Computed values

Ir4PtAl5 (110) (#123), d_slab = 8.3 Å / DFT (PBEsol) / electron work function: 5.11 eV
SrAl2H2, (11-20) surface slab, t ≈ 14 Å, outermost H atoms replaced with F / DFT (r2SCAN) / electron work function: 3.66 eV
InGaBi2, (110) surface slab, thickness ≈ 13 Å, indices referred to the ordered cell, As substituted for the outermost Bi / DFT (r2SCAN) / electron work function: 4.28 eV
Sc6PAs5 (010) (#12), d_slab = 11.4 Å / DFT-LDA / electron work function: 4.33 eV
PtPd8 (001) (#139), d_slab = 7.8 Å / DFT (PBEsol) / electron work function: 5.26 eV
BaMgAuZn (11-20) (#160), d_slab = 9.4 Å / DFT-LDA / electron work function: 3.27 eV
BaPt2GeBi (100) (#11), d_slab = 9.5 Å / hybrid DFT (HSE06) / electron work function: 3.46 eV
MgSc2Au4In, (11-20) film, about 12 Å thick ({110} on the underlying cubic axes), with Ga for the outermost In / optB88-vdW / electron work function: 4.27 eV
Ag2Zn2Sn (100) (#127), d_slab = 3.9 Å / DFT (r2SCAN) (remark: doubtful) / electron work function: 4.01 eV
CuCoS2, (11-20) film, about 12 Å thick (on the ordered crystal's own axes), with Cd for the outermost Co / HSEsol (remark: doubtful: this k-mesh is coarse for a metal) / electron work function: 5.41 eV
Hf5Fe4Al (101) (#123), d_slab = 12.2 Å / hybrid DFT (HSE06) (remark: doubtful) / electron work function: 3.88 eV
Ge3Se4 (010) (#12), d_slab = 9.3 Å / MGGAC / electron work function: 5.24 eV
Ti3Ir2In3 (10-10) (#189), d_slab = 19.0 Å / BEEF-vdW / electron work function: 4.29 eV
LaRu2Ge2 (100) (#139), d_slab = 6.4 Å / DFT-LDA / electron work function: 4.33 eV
Pt3Sn2 (001) (#62), d_slab = 8.8 Å / hybrid DFT (HSE06) / electron work function: 4.93 eV
SrZnSn2 (010) (#11), d_slab = 11.3 Å / DFT (r2SCAN) / electron work function: 3.93 eV
Sr4In2Ga (10-11) (#166), d_slab = 4.8 Å / WC / electron work function: 2.40 eV
fcc NpH2 (111), d_slab = 11.8 Å / rVV10 (remark: not the ground state) / electron work function: 3.42 eV
Ti2STe3 (#6), two-dimensional crystal, 1-layer slab / rMS-RPBEl (remark: doubtful) / electron work function: 4.78 eV
TiWCr2N2 (110) (#99), d_slab = 8.3 Å / DFT-LDA / electron work function: 4.27 eV
ScAuAg (P4/nmm), (100) surface, 8.8 Å film / hybrid DFT (HSE06) / electron work function: 3.88 eV
Fe5Al2 (0001) (#166), d_slab = 11.6 Å / hybrid DFT (HSE06) (remark: doubtful) / electron work function: 3.80 eV
Zr4N5 (100) (#87), d_slab = 3.6 Å / hybrid DFT (HSE06) (remark: doubtful) / electron work function: 2.02 eV
BaPdNiGa (11-20) (#160), d_slab = 8.6 Å / MGGAC / electron work function: 2.95 eV